1. HgHfF6 (space group R-3): DFT (PBEsol) bulk modulus B_0 5 GPa
2. BBrCd2ClO3Tl (space group No. 146): DFT (PBEsol) bulk modulus B_0 26 GPa
3. CaMgSi3 (calcium magnesium silicide) (space group No. 31): PET-MAD-S 1.6 (machine-learned potential) bulk modulus B_0 52 GPa
4. Al4As3In3P4 (space group No. 160): PET-OMat-S (machine-learned potential) bulk modulus B_0 65 GPa